Calculated properties

* Ta8Si3C in P422: OFR2 DOS within ~0.4 eV of E_F 0.523 states/eV per atom
* Y₃Ge₂ in R3̄m, #166: r2SCAN+rVV10 ΔH_f -0.64 eV/atom
* Y₆BiO₁₂ in R3̄, #148, -1.6% [0001] uniaxial strain: r²SCAN lattice parameter along the a axis 9.953 angstrom, lattice parameter c 9.192 angstrom, crystal density 5.903 g/cm3, mean nearest-neighbour distance 2.176 angstrom, minimum first-shell distance around Bi 2.102 angstrom, distance from Bi to its farthest first-shell neighbor 2.102 angstrom
* ScBiS₃ in R3c, #161, -1.6% [11̄00] uniaxial strain: PBEsol lowest zone-center optical phonon frequency (negative if imaginary) 57.87 cm⁻¹